Simulation summary

HSE06+D3(BJ) run on an O dangling bond (backed by one Si) near the interface of amorphous SiO2 on monolayer MoS2, 0.8 Å into the amorphous SiO2 from interface 2 (remark: one site in one model; a metastable level; includes a wider rearrangement of the stack; this method missed its lab check) finished: transition level above valence band of monolayer MoS2 (+1/0) = 1.04 eV, transition level above valence band of monolayer MoS2 (0/-1) = 0.68 eV